* C14 Be<sub>2</sub>Mo [#194]: r2SCAN density of states N(E) averaged over approximately E<sub>F</sub> ± 0.4 eV 0.269 states/eV per atom
* monoclinic Fe<sub>4</sub>Ni [#12]: PBEsol heat of formation 0.03 eV per atom
* MgCdZnCuO4 [Pm]: PBE (remark: doubtful: it includes the strain energy of another functional's geometry) heat of formation -1.42 eV per atom
* Pt4S3Se5 [P3m1], Sb substituting for Pt (site 4 of 4), 1 in 12: rev-vdW-DF2 cell parameter a 3.704 angstrom, lattice parameter c 20.34 angstrom, ⟨d<sub>NN</sub>⟩ (dopant site, 6-fold coordination) 2.731 angstrom, relative variation of the volume per atom 2.311 %
* orthorhombic WTiIr<sub>2</sub>O<sub>8</sub>(001) surface [#71], 9.8 Å slab: r2SCAN surface energy per unit area 1.02 J/m^2
* CrMoCN [P3m1], (11-20) surface, 7.0 Å film: vdW-DF-cx (remark: doubtful) density of states N(E) averaged over approximately E<sub>F</sub> ± 0.2 eV 0.546 states/eV per atom
* rhombohedral ordered Sn<sub>0.125</sub>Ge<sub>0.25</sub>Si<sub>0.625</sub> [#160]: HSE06@PBE theoretical width of the largest electronic gap close to E<sub>F</sub> 0.697 eV, theoretical energy gap between occupied and unoccupied states 0.697 eV
* orthorhombic RuCuAl [#69], neutral Va<sub>Cu</sub> defect, cell size N<sub>atoms</sub> = 24: PBEsol average outward displacement of the defect's nearest neighbors -0.077 angstrom, maximum displacement of a host atom from its unrelaxed position 0.142 angstrom
* monoclinic AlIn<sub>2</sub>Ga<sub>3</sub>P<sub>6</sub> [#8]: r2SCAN heat of formation -0.32 eV per atom
* Au2InSnBi2 [R3m], As substituting for Bi (site 1 of 2), 25% As: PBEsol density of states N(E) averaged over approximately E<sub>F</sub> ± 0.4 eV 0.390 states/eV per atom
* orthorhombic AgTaS<sub>3</sub> [#63], Nb<sub>Ta</sub> defect, substituted fraction x = 1/6: r2SCAN ΔE<sub>sub</sub> 0.01 eV
* rhombohedral NaSbSeTe(11-20) surface [#160], 8.4 Å slab: SCAN electron affinity χ 3.48 eV